Computed values

crystal & symmetry & case & method & result & lab value \\
\hline
CaLuCuS3 & Cmcm & - & HSE06 & formation energy per atom -1.81 eV atom⁻¹ & - \\
MgMn$_{6}$Sn$_{6}$ intermetallic & P6/mmm & double counting: fixed, kelvin: 600 & r2SCAN+DMFT at 600 K with a fixed double counting, paramagnetic & charge gap of the paramagnetic DMFT solution 0.0 eV; maximum persistent local magnetic moment along one axis in the paramagnetic state (DMFT) 2.96 μB; largest equal-time local moment along one axis in DMFT 3.26 μB & - \\
magnesium cyanamide & R$\bar{3}$m & - & the RPA on formation and cohesion (on r2SCAN's orbitals) & formation energy from exact exchange plus RPA correlation (EXX+RPA) -0.67 eV atom⁻¹; cohesive energy in the random-phase approximation 5.17 eV atom⁻¹ & formation enthalpy -61 kcal/mol (298 K) \\
sodium beryllium hydride Na$_{3}$BeH$_{5}$ & I4/mcm & - & HSE06 & theoretical smallest direct gap 5.60 eV & - \\
hafnium tin oxide Hf$_{3}$SnO$_{8}$ & P2 & - & evGW0 from r2SCAN & minimum vertical QP gap in eigenvalue-only self-consistent GW with fixed W (evGW0) 6.44 eV & - \\
Fe6Ga & C2/m & (311) surface & r²SCAN & E$_{vac}$ − E$_{F}$ 4.73 eV & - \\
niobium hydride Nb$_{3}$H$_{2}$ & C2/m & - & the RPA on a reaction (on r2SCAN's orbitals) & RPA H$_{2}$ release energy 0.93 eV per molecule & - \\
TbMgCo$_{4}$ intermetallic & F$\bar{4}$3m & (100) slab & r²SCAN & surface formation energy 1.80 J/m^2 & - \\